$\mathrm{Va_{Ta}}$ (q = 0) (next to 12 Fe, 3 Ga and 1 Nb) in trigonal Fe8 Ga1 Nb1 Ta2 (No. 156) (relative to the pure elements, supercell of 36 atoms) was studied in DFT-r2SCAN (remark: doubtful: it includes the strain energy of another functional's geometry), where its formation energy E$_{f}$ equals 3.16 eV.

$\mathrm{Va_{N}}$ (q = 0) (next to 3 Mg and 3 Nb) in rhombohedral Mg4 N8 Nb3 Zr1 (No. 166) (relative to the pure elements, supercell of 32 atoms) was studied in DFT-HSE06 (remark: doubtful: it includes the strain energy of another functional's geometry), where its formation energy E$_{f}$ equals 2.70 eV.

A neutral Sc-on-Y antisite (6-fold site) in Y3ScO6 (Cmc21) (40-atom cell, from the pure elements) was studied in DFT-HSE06 (remark: doubtful: it includes the strain energy of another functional's geometry), where its formation energy E$_{f}$ equals 0.31 eV.

$\mathrm{Va_{Sn}}$ (q = 0) (site 2 of 2) in a sheet of Nb1 S8 Sn3 (relative to the pure elements, supercell of 36 atoms) was studied in DFT-r2SCAN, where its formation energy E$_{f}$ equals 4.34 eV.

A neutral O interstitial in La5SnGe2 (Fmmm) (32-atom cell, from the pure elements) was studied in DFT-r2SCAN, where its formation energy E$_{f}$ equals -6.47 eV.

$\mathrm{Va_{Sb}}$ (q = 0) in tetragonal Ba1 Mg2 Sb2 (No. 139) (relative to the pure elements, supercell of 45 atoms) was studied in DFT (LDA) (remark: doubtful: it includes the strain energy of another functional's geometry), where its formation energy E$_{f}$ equals 2.55 eV.

Within DFT-r2SCAN, a neutral Y-on-Mg antisite in Mg3Y3PtSi2 (P-62m) (27-atom cell, from the pure elements) is found to have a formation energy E$_{f}$ of 0.41 eV.

A neutral Ta vacancy in TaCo2Al5 (I4/mmm) (40-atom cell, from the pure elements) was studied in MS-B86bl (remark: doubtful: it includes the strain energy of another functional's geometry), where its formation energy E$_{f}$ equals 1.37 eV.

Within AM05, a neutral Bi interstitial in La5Rh2Bi (Fmmm) (32-atom cell, from the pure elements) (remark: doubtful: it includes the strain energy of another functional's geometry) is found to have a formation energy E$_{f}$ of -1.00 eV.

Within DFT-r2SCAN, a neutral Ag vacancy in Co2AuAgSn4 (P2/m) (32-atom cell, from the pure elements) is found to have a formation energy E$_{f}$ of 0.91 eV.

A neutral Ti vacancy in TiSi2NbC4 (P3m1) (32-atom cell, from the pure elements) was studied in DFT-PBEsol, where its formation energy E$_{f}$ equals 6.40 eV.

Within DFT-HSE06, a neutral Te vacancy (site 2 of 2) in BaSn5Te6 (C2/m) (36-atom cell, from the pure elements) (remark: doubtful: it includes the strain energy of another functional's geometry) is found to have a formation energy E$_{f}$ of 1.91 eV.

A neutral H interstitial in CuGa4AlO8 (F-43m) (28-atom cell, from the pure elements) was studied in DFT-PBEsol (remark: doubtful: a missing or small moment may come from starting with too little spin, or none), where its formation energy E$_{f}$ equals 1.35 eV.

$\mathrm{Va_{In}}$ (q = 0) in tetragonal In1 Ni1 Sc2 (No. 123) (relative to the pure elements, supercell of 32 atoms) was studied in DFT-r2SCAN, where its formation energy E$_{f}$ equals 2.03 eV.

Within DFT-HSE06, $\mathrm{F_{i}}$ (q = 0) in rhombohedral F6 Fe1 Tl1 (No. 148) (relative to the pure elements, supercell of 32 atoms) (remark: doubtful: it includes the strain energy of another functional's geometry) is found to have a formation energy E$_{f}$ of 1.63 eV.

$\mathrm{Va_{Ca}}$ (q = 0) in rhombohedral Ca1 Ni2 O8 P2 (No. 148) (relative to the pure elements, supercell of 52 atoms) was studied in WC (remark: doubtful: it includes the strain energy of another functional's geometry), where its formation energy E$_{f}$ equals 8.11 eV.